At the HSE06 hybrid DFT level, the titanium–aluminum complex (Ti_Ga–Al_Ga) in β-gallium oxide (charge 0, spin 1/2, on the Ga site with 6 O at a mean 2.00 Å and the Ga site with 6 O at a mean 2.00 Å, about C1 symmetry, nucleus: Ti with 6 O at 1.96 to 2.15 Å, part of the defect and with the most spin) (remark: transition-metal guests' couplings missed their lab check; much of the isotropic part may be the PAW potential's error; the orbital term is left out, and may be large) shows a ⁴⁷Ti Fermi contact term a_iso of 38.8 MHz.
According to HSE06 hybrid DFT, the titanium–magnesium complex (Ti_Al–Mg_Al) in aluminum nitride (charge -1, spin 1/2, about Cs symmetry, nucleus: Ti with 4 N at 1.90 to 2.09 Å, part of the defect and with the most spin) (remark: transition-metal guests' couplings missed their lab check; much of the isotropic part may be the PAW potential's error; the orbital term is left out, and may be large) has a ⁴⁷Ti Fermi contact term a_iso of 38.6 MHz.
According to DD-PBE0 on HSE06 geometries, the nitrogen–nitrogen complex (N_O–N_O) in anatase (titanium dioxide) (charge +1, spin 1/2, about Cs symmetry, nucleus: Ti with 5 O at 1.93 to 2.01 Å and 1 N at 2.05 Å, 2.05 Å from the atom with the most spin) (remark: hardly checked against measurements for such a metal; this charge is never the stable one; much of the isotropic part may be the PAW potential's error; the orbital term is left out, and may be large) has a ⁴⁷Ti Fermi contact term a_iso of 9.71 MHz.
According to PBEsol on HSE06 geometries, Lu on Hf's site next to Ti on Hf's site in monoclinic HfO2 [P21/c] (charge 0, spin 1/2, about C1 symmetry, nucleus: Ti with 7 O at 1.82 to 2.24 Å, part of the defect, 2.08 Å from the atom with the most spin) (remark: transition-metal guests' couplings missed their lab check; much of the isotropic part may be the PAW potential's error; the orbital term is left out, and may be large) has a ⁴⁷Ti Fermi contact term a_iso of 2.24 MHz.